[r2SCAN] monoclinic magnesium aluminum oxide (MgAl4O7) in C2/c, monoclinic: strongest infrared line = 747 cm-1, strongest infrared line's intensity = 1148 km/mol, total infrared intensity = 7924 km/mol, highest polar longitudinal frequency = 995 cm-1
[r2SCAN+U and HSE06] monoclinic calcium vanadium oxide (CaV2O4) in P2_1/m, monoclinic: strongest infrared line = 405 cm-1, strongest infrared line's intensity = 1117 km/mol, total infrared intensity = 5510 km/mol, highest polar longitudinal frequency = 699 cm-1
[r2SCAN] rhombohedral Ba9Sc2Si6O24 in R-3, rhombohedral: strongest infrared line = 809 cm-1, strongest infrared line's intensity = 6897 km/mol, total infrared intensity = 31676 km/mol, highest polar longitudinal frequency = 1061 cm-1
[r2SCAN] triclinic K3ReO2(CN)4 in P-1, triclinic: strongest infrared line = 762 cm-1, strongest infrared line's intensity = 966 km/mol, total infrared intensity = 2706 km/mol, highest polar longitudinal frequency = 2167 cm-1
[r2SCAN] trigonal barium strontium vanadium nitride (BaSrV4N8) in P-31m, trigonal: strongest infrared line = 665 cm-1, strongest infrared line's intensity = 18375 km/mol, total infrared intensity = 32144 km/mol, highest polar longitudinal frequency = 1035 cm-1
[r2SCAN] orthorhombic Li2Al2Si3O10·2H2O in Fdd2, orthorhombic: strongest infrared line = 957 cm-1, strongest infrared line's intensity = 1315 km/mol, total infrared intensity = 15088 km/mol, highest polar longitudinal frequency = 3735 cm-1
[r2SCAN+rVV10 and r2SCAN] InTeCl in P21/c: strongest infrared line = 303 cm-1, strongest infrared line's intensity = 59.0 km/mol, total infrared intensity = 477 km/mol, highest polar longitudinal frequency = 317 cm-1
[PBEsol+U] paramelaconite (Cu4O3): strongest infrared line = 601 cm-1, strongest infrared line's intensity = 701 km/mol, total infrared intensity = 1979 km/mol, highest polar longitudinal frequency = 657 cm-1